Compound; Symmetry; Theory; Result
W₃Mo; P4/mmm; PBEsol + SOC; "electron–phonon coupling constant λ 0.30; relative contribution of the three lowest phonon branches to λ 24 %; superconducting transition temperature 0.00 K; anisotropic superconducting transition temperature 0.00 K; renormalized Sommerfeld coefficient γ_0(1 + λ_ep) 5.4 mJ/(K² mol of formula units); total DOS at the Fermi level (both spins) 0.44 per eV per atom"
antifluorite Rh₂As; -; r2SCAN; "electron–phonon coupling constant λ 0.16; relative contribution of the three lowest phonon branches to λ 58 %; superconducting transition temperature 0.00 K; anisotropic superconducting transition temperature 0.00 K; renormalized Sommerfeld coefficient γ_0(1 + λ_ep) 2.8 mJ/(K² mol of formula units); total DOS at the Fermi level (both spins) 0.34 per eV per atom"
Sr₄Pd₅P₅; Cmcm; PBEsol; "electron–phonon coupling constant λ 0.36; relative contribution of the three lowest phonon branches to λ 4 %; superconducting transition temperature 0.12 K; anisotropic superconducting transition temperature 0.14 K; superconducting transition temperature from the McMillan formula 0.14 K; T_c^AD 0.14 K"
La₃Ta₂N₆; I4/mmm; r2SCAN; "electron–phonon coupling constant λ 0.38; relative contribution of the three lowest phonon branches to λ 12 %; superconducting transition temperature 0.28 K; anisotropic superconducting transition temperature 0.38 K; superconducting transition temperature from the McMillan formula 0.35 K; T_c^AD 0.36 K"